Simulation summary

Within r²SCAN, nickel manganese nitride (NiMn10N8) in C2/m is found to have a Fermi-level DOS projected onto Ni 3d orbitals (per eV per Ni atom) of 0.25, a Fermi-level DOS projected onto Mn 3d orbitals (per eV per Mn atom) of 0.43 and a Fermi-level DOS projected onto N 2p orbitals (per eV per N atom) of 0.12.